DFT results

Compound & Case & Functional & Average distance from cobalt to the coordinated carboxyl oxygen [Å] & avg. d(Co–N_amine) [Å] & Number of solute–outer water hydrogen bonds with the solute as donor & H-bond count with outer waters (solute as acceptor) \\
\hline
[Co(C$_{2}$H$_{4}$NO$_{2}$)$_{3}$]⁻(aq) & octahedral, quartet, ligand bound by 3 amine N and 3 carboxyl O; ligand, in any protonation state: glycinate & B3LYP-D4/C-PCM with 12 explicit outer waters & 2.134 & 2.157 & 3 & 9 \\